At the HSE06@PBE level, a two-dimensional (2D) nanosheet of Bi₂S₃ shows an ionization potential of 6.8 eV.
According to DFT (PBE), a two-dimensional (2D) nanosheet of PdPtS₄ has an ionization potential of 6.3 eV.
At the HSE06@PBE level, a two-dimensional (2D) nanosheet of W₂SSe₃ (uniaxial ΔL/L_0 = +1% along the in-plane direction orthogonal to a shortest lattice vector) (remark: doubtful) shows an ionization potential of 5.3 eV.
According to DFT (r2SCAN), a two-dimensional (2D) nanosheet of MoWSe₄ has an ionization potential of 5.4 eV.
At the DFT-LDA level, a two-dimensional (2D) nanosheet of MoWS₂Te₂ (biaxially strained in plane by +2%) shows an ionization potential of 5.4 eV.
At the DFT (PBEsol) level, a two-dimensional (2D) nanosheet of PtSn₂S₂Se₄ shows an ionization potential of 5.7 eV.
At the PW91 level, a two-dimensional (2D) nanosheet of GaTe (using the GaSe cell parameters) shows an ionization potential of 4.3 eV.
At the HSE03 level, a two-dimensional (2D) nanosheet of MoWS₃Se (remark: doubtful) shows an ionization potential of 6.2 eV.
At the SCAN level, a two-dimensional (2D) nanosheet of Mo₂S₃Se (uniaxial strain ε_xx = -1.5%, x ∥ shortest lattice vector) (remark: doubtful) shows an ionization potential of 5.8 eV.
At the r2SCAN+D3(BJ) level, a two-dimensional (2D) nanosheet of In₆Se₅S (uniaxial strain ε_xx = -2%, x ∥ shortest lattice vector) shows an ionization potential of 6.4 eV.
At the SCAN level, a sheet of WMoS4 shows an ionization potential of 6.1 eV.
According to DFT (PBEsol), a two-dimensional (2D) nanosheet of Ga₂SeS (remark: doubtful) has an ionization potential of 5.9 eV.
At the PBE+D4 level, a two-dimensional (2D) nanosheet of Sb₂S₃ shows an ionization potential of 5.6 eV.
At the SCAN level, a two-dimensional (2D) nanosheet of BiSbSe₂Te (biaxially strained in plane by -1%) shows an ionization potential of 5.8 eV.
At the DFT (r2SCAN) level, a sheet of CoCl2 (+1% uniaxial strain along a shortest lattice vector) shows an ionization potential of 7.0 eV.
According to DFT (PBE), a two-dimensional (2D) nanosheet of HfO₂ has an ionization potential of 7.9 eV.